Computed values

HSE06 gives Ga on Si's site next to Ga on Si's site in zinc-blende SiGe in F-43m (an ordered alloy, charge -1, spin 1/2, about C2v symmetry, nucleus: Si with 4 Ge at 2.37 to 2.41 Å, 2.37 Å from the atom with the most spin, mean of 2 alike) (remark: the cell is far too small for this state; the isotropic part lacks core polarization) a ²⁹Si HFC A_xx (principal value of smallest magnitude) of 4.11 MHz, a ²⁹Si A-tensor principal component of second-largest magnitude of 6.96 MHz and a silicon-29 hyperfine interaction along the principal axis of strongest coupling of 7.57 MHz.

HSE06 gives Nb on Si's site in 4H-SiC in P63mc (4H polytype, charge 0, spin 1/2, on the quasi-cubic site of Si, about C1 symmetry, nucleus: Si with 4 C at 1.86 to 1.91 Å, 3.02 Å from the atom with the most spin) (remark: not fully relaxed; the isotropic part lacks core polarization) a ²⁹Si HFC A_xx (principal value of smallest magnitude) of -40.1 MHz, a ²⁹Si A-tensor principal component of second-largest magnitude of -40.9 MHz and a silicon-29 hyperfine interaction along the principal axis of strongest coupling of -44.6 MHz.

HSE06 predicts that the N_i-Bi_Si complex in diamond cubic silicon in Fd-3m (charge +1, spin 1/2, about Cs symmetry, nucleus: Si with 4 Si at 2.36 Å, 9.56 Å from the atom with the most spin) (remark: sensitive to the k-mesh; the isotropic part lacks core polarization) has a ²⁹Si HFC A_xx (principal value of smallest magnitude) of -15.5 MHz, a ²⁹Si A-tensor principal component of second-largest magnitude of -16.3 MHz and a silicon-29 hyperfine interaction along the principal axis of strongest coupling of -22.0 MHz.

HSE06 gives Re_Si in alpha-quartz silica (charge +1, spin 1, about C2 symmetry, nucleus: Si with 4 O at 1.60 to 1.66 Å, 3.21 Å from the atom with the most spin, mean of 2 alike) (remark: the isotropic part lacks core polarization) a ²⁹Si HFC A_xx (principal value of smallest magnitude) of -9.40 MHz, a ²⁹Si A-tensor principal component of second-largest magnitude of -9.77 MHz and a silicon-29 hyperfine interaction along the principal axis of strongest coupling of -13.3 MHz.

HSE06 predicts that the Ti_Si-C_Si complex in β-silicon nitride in P63/m (charge +1, spin 1/2, about C1 symmetry, nucleus: Si with 4 N at 1.72 to 1.73 Å, 1.72 Å from the atom with the most spin, the lower in isotropic coupling's size of 2 such) (remark: the isotropic part lacks core polarization) has a ²⁹Si HFC A_xx (principal value of smallest magnitude) of 29.2 MHz, a ²⁹Si A-tensor principal component of second-largest magnitude of 30.4 MHz and a silicon-29 hyperfine interaction along the principal axis of strongest coupling of 31.9 MHz.

HSE06 predicts that the N_O-N_O complex in zircon-type ZrSiO4 (charge +1, spin 1/2, about C1 symmetry, nucleus: Si with 3 O at 1.60 to 1.61 Å and 1 N at 1.78 Å, 1.78 Å from the atom with the most spin) (remark: a lower, rearranged state exists; the isotropic part lacks core polarization) has a ²⁹Si HFC A_xx (principal value of smallest magnitude) of 19.8 MHz, a ²⁹Si A-tensor principal component of second-largest magnitude of 21.5 MHz and a silicon-29 hyperfine interaction along the principal axis of strongest coupling of 21.8 MHz.

HSE06 gives the Si_Zr-Si_Zr complex in monoclinic zirconia (charge -1, spin 1/2, about C1 symmetry, nucleus: Si with 6 O at 1.78 to 1.87 Å, part of the defect, 3.31 Å from the atom with the most spin) (remark: this charge is never the stable one; the isotropic part lacks core polarization) a ²⁹Si HFC A_xx (principal value of smallest magnitude) of -91.8 MHz, a ²⁹Si A-tensor principal component of second-largest magnitude of -92.0 MHz and a silicon-29 hyperfine interaction along the principal axis of strongest coupling of -96.7 MHz.

HSE06 predicts that the N_O-F_O complex in hafnon (hafnium silicate) (charge -1, spin 1/2, about Cs symmetry, nucleus: Si with 4 O at 1.64 to 1.68 Å and 1 Si at 2.64 Å, 2.64 Å from the atom with the most spin) (remark: this charge is never the stable one; the isotropic part lacks core polarization) has a ²⁹Si HFC A_xx (principal value of smallest magnitude) of -26.8 MHz, a ²⁹Si A-tensor principal component of second-largest magnitude of -26.9 MHz and a silicon-29 hyperfine interaction along the principal axis of strongest coupling of -62.1 MHz.

HSE06 gives the V_O-Si_Hf complex in ordered Hf0.5Zr0.5O2 in Pc (polar orthorhombic phase, Hf and Zr in alternate (001) planes, charge -1, spin 1/2, on the O site with 2 Hf and 1 Zr at a mean 2.11 Å, about C1 symmetry, nucleus: Si with 2 O at 1.72 to 1.73 Å, part of the defect and with the most spin) (remark: the isotropic part lacks core polarization) a ²⁹Si HFC A_xx (principal value of smallest magnitude) of -543 MHz, a ²⁹Si A-tensor principal component of second-largest magnitude of -551 MHz and a silicon-29 hyperfine interaction along the principal axis of strongest coupling of -718 MHz.